## a-InGaZnO4, O atom (neighbours Ga at 1.78 Å (which has 3 O), Zn at 1.94 Å (5 O), Zn at 2.05 Å (6 O); 2.83 Å from the defect) at an O vacancy (charge +1; the missing O was bonded to 1 In, 1 Ga and 2 Zn; nearest metals Ga at 1.9 Å, Zn at 2.2 Å, Zn at 2.3 Å, In at 2.5 Å and Zn at 3.3 Å)
HSE06 on r²SCAN geometries results
remark: not checked against measurements; a learned potential made the glass; it may ionize in a larger cell; this form is never the stable one in HSE06
isotropic ¹⁷O hyperfine coupling: -45.7 MHz
principal ¹⁷O hyperfine value (smallest in size): -35.4 MHz
principal ¹⁷O hyperfine value (middle in size): -35.9 MHz
principal ¹⁷O hyperfine value (largest in size): -65.9 MHz